We ran r²SCAN on ScTa2Ga4 (space group I4/mmm) and found that its DOS at the Fermi level (SOC included) is 0.34 per eV per atom.

When Y2Rh5SnB2 (space group P4/mbm) is calculated with r²SCAN, the DOS at the Fermi level (SOC included) is 0.20 per eV per atom.

We ran r²SCAN+rVV10 on PdSbSe3 (space group P2_1/m, no. 11) and found that its DOS at the Fermi level (SOC included) is 0.70 per eV per atom.

When Ca7Pt2Au2 (space group Imm2, no. 44) is calculated with r²SCAN, the DOS at the Fermi level (SOC included) is 0.44 per eV per atom.

When V2MoIr (space group P4/mmm) is calculated with r²SCAN, the DOS at the Fermi level (SOC included) is 1.01 per eV per atom.

When LaPd3Bi3 (space group P63/m) is calculated with r²SCAN+rVV10, the DOS at the Fermi level (SOC included) is 0.62 per eV per atom.

When LaMg2Ag2Sn2 (space group R-3m, no. 166) is calculated with r²SCAN, the DOS at the Fermi level (SOC included) is 0.29 per eV per atom.

When SrAuBi (space group P-6m2, no. 187) is calculated with r²SCAN+rVV10, the DOS at the Fermi level (SOC included) is 0.21 per eV per atom.

When WRh2Cu (space group I4/mmm) is calculated with r²SCAN, the DOS at the Fermi level (SOC included) is 0.42 per eV per atom and the cohesive energy including spin-orbit coupling is 5.66 eV per atom.

When Ba2PdPtIn4 (space group Amm2) is calculated with r²SCAN, the DOS at the Fermi level (SOC included) is 0.41 per eV per atom.

When La3Pd4Au2 (space group C2/m, no. 12) is calculated with r²SCAN, the DOS at the Fermi level (SOC included) is 0.48 per eV per atom.

We ran r²SCAN on MgPtIn (space group P-62m, no. 189) and found that its DOS at the Fermi level (SOC included) is 0.32 per eV per atom.

We ran r²SCAN+rVV10 on Y6AuTe3S2 (space group C2/m, no. 12) and found that its DOS at the Fermi level (SOC included) is 0.36 per eV per atom.

When BaMg2IrZn (space group P4/mmm, no. 123) is calculated with r²SCAN, the DOS at the Fermi level (SOC included) is 0.48 per eV per atom.

We ran r²SCAN+rVV10 on La6Sb2Te3S (space group C2/m, no. 12) and found that its DOS at the Fermi level (SOC included) is 0.37 per eV per atom.

We ran r²SCAN+rVV10 on Ca6YTe8 (space group Fm-3m) and found that its DOS at the Fermi level (SOC included) is 0.28 per eV per atom.

When BaMgPt2In (space group I-4m2, no. 119) is calculated with r²SCAN, the DOS at the Fermi level (SOC included) is 0.46 per eV per atom.

We ran r²SCAN on Sc2AgSn4 (space group I4/mmm, no. 139) and found that its DOS at the Fermi level (SOC included) is 0.44 per eV per atom.

We ran r²SCAN on YAgAu2Al2 (space group P-3m1, no. 164) and found that its DOS at the Fermi level (SOC included) is 0.39 per eV per atom.

We ran r²SCAN on Pt2CuAl (space group I4/mmm, no. 139) and found that its DOS at the Fermi level (SOC included) is 0.23 per eV per atom and its cohesive energy including spin-orbit coupling is 5.17 eV per atom.

When IrPdSb4 (space group P2_1/c, no. 14) is calculated with r²SCAN, the DOS at the Fermi level (SOC included) is 0.52 per eV per atom.

We ran r²SCAN on ScZrPt2Zn2 (space group P-3m1, no. 164) and found that its DOS at the Fermi level (SOC included) is 0.45 per eV per atom and its cohesive energy including spin-orbit coupling is 4.67 eV per atom.

When Pd2PtSi (space group Fmmm, no. 69) is calculated with r²SCAN, the DOS at the Fermi level (SOC included) is 0.19 per eV per atom.

We ran r²SCAN+rVV10 on BaPd2InSb (space group P4/nmm, no. 129) and found that its DOS at the Fermi level (SOC included) is 0.34 per eV per atom.

We ran r²SCAN on Fe4InSb12 (space group Im-3, no. 204) and found that its DOS at the Fermi level (SOC included) is 0.21 per eV per atom.

When Mg6SnBi2 (space group Immm) is calculated with r²SCAN+rVV10, the DOS at the Fermi level (SOC included) is 0.44 per eV per atom.

We ran r²SCAN on GdCu2Sn2 (space group P4/nmm, no. 129) and found that its DOS at the Fermi level (SOC included) is 0.30 per eV per atom.

We ran r²SCAN+rVV10 on Sr2InTeSe5 (space group Cmc21) and found that its DOS at the Fermi level (SOC included) is 0.06 per eV per atom.

We ran r²SCAN on Hf6Fe5Ga (space group Immm, no. 71) and found that its DOS at the Fermi level (SOC included) is 0.45 per eV per atom.

When Fe2Ni6Au (space group C2/m, no. 12) is calculated with r²SCAN, the DOS at the Fermi level (SOC included) is 0.76 per eV per atom.

We ran r²SCAN on Pt3P2 (space group C2/c, no. 15) and found that its DOS at the Fermi level (SOC included) is 0.26 per eV per atom and its cohesive energy including spin-orbit coupling is 4.87 eV per atom.

We ran r²SCAN on TiTaNi3 (space group C2/m) and found that its DOS at the Fermi level (SOC included) is 0.55 per eV per atom and its cohesive energy including spin-orbit coupling is 5.49 eV per atom.